{"formula": "low-density non-crystalline InGaZnO4 (mass density 5.53 g/cm³)", "case": "O atom (bonded to 3 Ga; 3.78 Å from the defect) at interstitial H (charge +1; as a hydroxyl; nearest metals Ga at 2.4 Å, In at 2.7 Å, Ga at 2.8 Å, Zn at 2.9 Å and In at 3.5 Å)", "xc": "LAK on r2SCAN geometries", "remark": "such values missed their lab check; a learned potential made the glass", "¹⁷O QCC (C_Q) [MHz]": 4.16}
{"formula": "a-InGaZnO (In:Ga:Zn = 4:2:3)", "case": "O atom (of a hydroxyl; neighbours In at 2.08 Å (which has 5 O), In at 2.10 Å (6 O); H at 1.013 Å; 1.01 Å from the defect) at interstitial H (charge -1; as a hydroxyl; nearest metals In at 2.6 Å, In at 2.7 Å, In at 2.8 Å, In at 2.8 Å and Zn at 3.1 Å)", "xc": "r2SCAN meta-GGA", "remark": "such values missed their lab check; a learned potential made the glass; it may ionize in a larger cell; metals trap two of the electrons, and in HSE06 such forms are almost never as stable as charge +1; includes a lasting rearrangement of the glass", "¹⁷O QCC (C_Q) [MHz]": 5.80, "quadrupole asymmetry parameter η": 0.42}